Calculated properties

[r2SCAN] bcc Mo(110) with one adsorbed N atom per cell, 112 Å² surface cell: d(Mo–N), mean over bonds between added atoms and substrate = 1.99 Å